PBE0-D3(BJ)//ωB97X-D3(BJ) gives the gas-phase dissociative electron attachment e⁻ + ZnMe(iBu) → Zn(iBu)⁻ + CH3 (remark: not checked against measurements) a minimum energy thermochemically required for the reaction at 0 K of 2.29 eV.
PBE0-D3(BJ)//ωB97X-D3(BJ) predicts that the gas-phase dissociative electron attachment e⁻ + Ir(acac)(CO) → Ir(CO)⁻ + acac (acac: acetylacetonato) (remark: not checked against measurements) has a minimum energy thermochemically required for the reaction at 0 K of 2.39 eV.
PBE0-D3(BJ)//ωB97X-D3(BJ) gives the gas-phase ion-pair formation e⁻ + Rh(MeCp)(CO)2 → Rh(MeCp)(CO)⁻ + CO⁺ + e⁻ (remark: not checked against measurements) a minimum energy thermochemically required for the reaction at 0 K of 14.96 eV.
r²SCAN-D4//ωB97X-D3(BJ) gives the gas-phase ion-pair formation e⁻ + Hacnac → acnac⁺ (rearranged) + H⁻ + e⁻ (parent molecule: 4-methylamino-3-penten-2-one, acnac: the neutral radical of the 4-methylamino-3-penten-2-onato ligand) (remark: not checked against measurements) a minimum energy thermochemically required for the reaction at 0 K of 9.38 eV.
r²SCAN-D4//ωB97X-D3(BJ) predicts that the gas-phase dissociative electron attachment e⁻ + OsOF4 → OsOF3⁻ + F (remark: not checked against measurements) has a minimum energy thermochemically required for the reaction at 0 K of 0.81 eV.
r²SCAN-D4//ωB97X-D3(BJ) predicts that dissociative ionization of gaseous VS₂ into VS + S⁺ + 2 e⁻ by electron impact (remark: not checked against measurements) has a minimum energy thermochemically required for the reaction at 0 K of 14.66 eV.
ωB97M-V//ωB97X-D3(BJ) predicts that the gas-phase dissociative ionization e⁻ + GeMe3(NHMe) → GeMe2(NHMe)⁺ + CH3 + 2 e⁻ (remark: not checked against measurements) has a minimum energy thermochemically required for the reaction at 0 K of 9.07 eV.
ωB97M-V//ωB97X-D3(BJ) gives the CHCC⁺ + CH + 2e⁻ channel in electron ionization of gas-phase C₄H₂ (parent molecule: butadiyne) a minimum energy thermochemically required for the reaction at 0 K of 17.82 eV.
PBE0-D3(BJ)//ωB97X-D3(BJ) gives the gas-phase dissociative ionization e⁻ + TaCl3(OEt) → TaCl2(OEt)⁺ + Cl + 2 e⁻ (remark: not checked against measurements) a minimum energy thermochemically required for the reaction at 0 K of 11.07 eV.
PBE0-D3(BJ)//ωB97X-D3(BJ) predicts that the gas-phase dissociative electron attachment e⁻ + Si(vinyl)4 → Si(vinyl)3⁻ + C2H3 (remark: not checked against measurements) has a minimum energy thermochemically required for the reaction at 0 K of 2.70 eV.
B2GP-PLYP-D3(BJ)//ωB97X-D3(BJ) predicts that the gas-phase dissociative ionization e⁻ + nOctSH → CH2CH2CH2CH2CH2CH2SH⁺ (rearranged) + C2H5 + 2 e⁻ (parent molecule: 1-octanethiol) (remark: not checked against measurements) has a minimum energy thermochemically required for the reaction at 0 K of 8.98 eV.
B2GP-PLYP-D3(BJ)//ωB97X-D3(BJ) gives the reaction Si(CF₃)Cl(g) + e⁻ → Si(CF₃)(g) + Cl⁻(g) (remark: not checked against measurements) a minimum energy thermochemically required for the reaction at 0 K of 0.91 eV.